| compound | symmetry | case | functional | cathodic limit vs. Li [V] | first-step Li uptake capacity [mAh/g] |
|---|---|---|---|---|---|
| NiV2O6 | C2/m | metal: Li | r2SCAN+U | 3.61 | 52 |
| Bi4Ti9O18 | P-1 | metal: Li | r2SCAN meta-GGA | 1.75 | 78 |
| Ni12GaTe20Cl3 | P-3m1 | metal: Li | r2SCAN+rVV10 | 2.69 | 14 |